First-principles data

Task: estimate the harmonic transition-state theory on rev-vdW-DF2 result for the formation of SiH₃* and Cl* from SiH₃Cl* on the Ni/Si-terminated NiSi(111) slab at an initial coverage of 2.6 Si* per nm² (cell cross-section 1.16 nm^2) (remark: this method missed its lab check on clean surfaces' barriers; the path may rise further; only an estimate, as no saddle converged).
Answer: log10(k_f/s⁻¹) at 200 °C 6.3, log10(k_f/s⁻¹) at 300 °C 7.1, log10(k_f/s⁻¹) at 400 °C 7.7, log10 of the reverse reaction rate per site in s⁻¹ at unit coverages and 300 °C 0.7 and log10 of the probability of reaction per surface impingement from the gas at 300 °C -5.2

Q: What does harmonic transition-state theory on r2SCAN+rVV10//rev-vdW-DF2 give for the decomposition of surface-bound NHNH to 2 surface-bound NH fragments on the W(110) facet (remark: the same calculation in rev-vdW-DF2 missed its lab check on barriers)?
A: The log10(k_f/s⁻¹) at 200 °C is 11.9, the log10(k_f/s⁻¹) at 300 °C is 12.2, the log10(k_f/s⁻¹) at 400 °C is 12.4, the log10 of the reverse reaction rate per site in s⁻¹ at unit coverages and 300 °C is -13.0 and the log10 of the probability of reaction per surface impingement from the gas at 300 °C is 0.0.

Task: estimate the harmonic transition-state theory on RPBE//rev-vdW-DF2 result for the reaction Al(N(CH3)2)2(MeCp)* → Al(N(CH3)2)2* + (MeCp)* on Al/Sc-terminated Al3Sc(111).
Answer: log10(k_f/s⁻¹) at 200 °C 11.9, log10(k_f/s⁻¹) at 300 °C 12.3, log10(k_f/s⁻¹) at 400 °C 12.6, log10 of the reverse reaction rate per site in s⁻¹ at unit coverages and 300 °C 0.7 and log10 of the probability of reaction per surface impingement from the gas at 300 °C -8.3

Task: estimate the harmonic transition-state theory on rev-vdW-DF2 result for the elementary step cyclo[CH₂CH₂CH₂CH₂CH₂CH₂]* → cyclo[CH₂CH₂CH₂CH₂CH₂CH]* + H* over Si-terminated MoSi₂(112) (tetragonal phase) (remark: this method missed its lab check on barriers).
Answer: log10(k_f/s⁻¹) at 200 °C -0.7, log10(k_f/s⁻¹) at 300 °C 1.5, log10(k_f/s⁻¹) at 400 °C 3.1, log10 of the reverse reaction rate per site in s⁻¹ at unit coverages and 300 °C -4.7 and log10 of the probability of reaction per surface impingement from the gas at 300 °C -10.1